Simulation summary

We ran SevenNet-l3i5 (machine-learned potential) on a neutral oxygen monovacancy in rock-salt CdO (O-rich limit, 32-atom supercell) and found that its defect formation energy is 2.87 eV.